DFT results

NaCu₂H₂Se₂O₁₀ in C2/m, neutral copper vacancy (V_Cu), cell size N_atoms = 34; B1WC; theoretical widest gap near the Fermi level 2.107 eV; theoretical gap between filled and empty levels 0.764 eV; net spin moment of the cell 1 μB; largest spin moment on one atom 0.362 μB
Hf2RuSi2 in C2/m, (010) surface, 4.0 Å film; HISS; density of states within about 0.2 eV of the Fermi level 0.485 states/eV per atom
Ga₂GeTe in I4̄2d, (110) slab, 16.8 Å thin film; DFT-HSE06; theoretical band gap 1.12 eV
ordered In₀.₈₇₅Ga₀.₁₂₅S in Pm; DFT-r2SCAN; energy of formation -0.70 eV per atom
WMoRu5Co in Amm2, neutral W-on-Mo antisite, 32-atom cell, from the pure elements; r²SCAN+rVV10; defect formation energy -0.01 eV
Ti₂WTa₂C₅ in R3̄m, neutral tantalum vacancy (V_Ta), cell size N_atoms = 40; DFT-PBEsol; density of states within about 0.4 eV of the Fermi level 0.283 states/eV per atom
Al2PAs in R-3m, neutral As vacancy, 32-atom cell; DFT-HSE06; density of states within about 0.4 eV of the Fermi level 0.173 states/eV per atom
Au₂Ag in I4/mmm, (001) slab, 12.3 Å thin film; EAM (force field); surface energy 1.33 J/m²
Ag2TeO3 in P21/c, (001) surface, 7.2 Å film; HSE12s; theoretical band gap 3.05 eV
Ti₃Ta₃Si₄ in C2, neutral titanium vacancy (V_Ti) (site 2 of 2), 30-atom supercell, elemental reference states; DFT-HSE06 (remark: doubtful: it includes the strain energy of another functional's geometry); defect formation energy 4.16 eV
NbCo₂Ga in Fm3̄m, (110) slab, 6.2 Å thin film; BEEF-vdW; work function 4.56 eV
Zn₃SSeTe in Imm2, (100) slab, 6.1 Å thin film; DFT-PBEsol; theoretical smallest direct gap 1.518 eV
KBPO₄F in Cc, neutral fluorine vacancy (V_F), 48-atom supercell, elemental reference states; DFT-HSE06; defect formation energy 6.55 eV
Sr4Zn3F14 in P-62m, S substituting for F (site 4 of 4), 1 in 28; DFT-r2SCAN; lattice constant a 6.830 Å; lattice constant c 7.208 Å; mean distance from the doped site to its 3 nearest neighbours 2.229 Å; change in volume per atom 3.319 %
Pt₅AlSi in P4/mmm, neutral platinum vacancy (V_Pt) (12-fold site), cell size N_atoms = 28; DFT-r2SCAN; mean outward shift of the defect site's first shell of neighbours -0.047 Å; largest shift of a host atom 0.064 Å
TiS₃ in P2₁/m; DFT-HSE06; theoretical widest gap near the Fermi level 1.084 eV; theoretical gap between filled and empty levels 1.084 eV [experiment: band gap 1.3 eV]
TiNi₃Zn₂ in P3̄m1; r²SCAN+rVV10; density of states within about 0.4 eV of the Fermi level 0.658 states/eV per atom
AlB2-type MgB2 in P6/mmm, Ge substituting for Mg, 1 in 8; DFT-r2SCAN; substitution energy 2.36 eV
Ta5Co in C2/m, (100) surface, 4.8 Å film; DFT-PBEsol; surface energy 3.13 J/m²
Au₄In₃Sb₃ in P3m1, (112̄0) slab, 9.1 Å thin film; DFT-PBEsol; work function 4.37 eV
hexagonal delafossite YCuO₂, substitutional rhenium on the yttrium site (Re_Y), 1/8 substitution; WC; net spin moment of the cell 2 μB; largest spin moment on one atom 1.583 μB
Pd4Pt2AlIn in I4/mmm; DFT-HSE06; energy of formation -0.65 eV per atom
YTaO4 in Pmn21, (100) surface, 7.1 Å film; DFT-r2SCAN; electron affinity 2.26 eV
Pb₅SSe₂Te₂ in C2/m; MS2; theoretical widest gap near the Fermi level 0.548 eV; theoretical gap between filled and empty levels 0.548 eV